Simulation summary

Within VASP (PBEsol with hybrid band edges), Ga-doped Ge (10^20.45 cm⁻³) grown at 450 °C is found to have a log10 of the holes per cm³ of 20.45 and an acceptor level of 0.00817 eV.
B-doped Si (10^18 cm⁻³) grown at 650 °C was studied in VASP (PBEsol with hybrid band edges), where its log10 of the holes per cm³ equals 17.95, its log10 of the solubility per cm³ equals 18.58 and its supersaturation equals -0.190 eV.